At the HISS level, B on Si's site next to a vacancy of N in beta-Si3N4 [P63/m] (on the N site with 3 Si neighbours at a mean 1.73 Å, net spin 0 μB at charge 0 and 1 μB at charge -1) (remark: one charge is never the lowest (negative U); this method missed its lab check) shows an acceptor ionization energy (-/0) of 5.43 eV and a transition level ε(-/0) measured down from the CBM of 1.19 eV.
At the G0W0@r²SCAN + r²SCAN relaxation energies level, a substitutional Ag impurity at the Ti site in rhombohedral BaTiO3 (remark: less sure for a partly filled d or f shell; the host's gap is unsure; not converged with the cell's size; not checked against measurements) shows a transition level ε(3-/2-) measured from the VBM of 2.09 eV.
According to r2SCAN meta-GGA, a substitutional Si impurity at the Al site adjacent to a substitutional Si impurity at the Al site in α-Al2O3 [R-3c] (minimum-energy configuration at every charge state) (remark: the pair may not be bound; not checked against measurements) has a transition level ε(2-/2+) measured from the VBM of 5.64 eV, a linear pressure coefficient of ε(+2/-2) − E_VBM of 40 meV/GPa and a pressure coefficient of E_C − ε(+2/-2) of 10 meV/GPa.
According to HSE06 hybrid DFT, a substitutional In impurity at the Nb site in B-Nb2O5 [C2/c] (remark: the host's gap is unsure) has a transition level ε(2-/0) measured from the VBM of 1.30 eV and a transition level ε(2-/0) measured down from the CBM of 2.78 eV.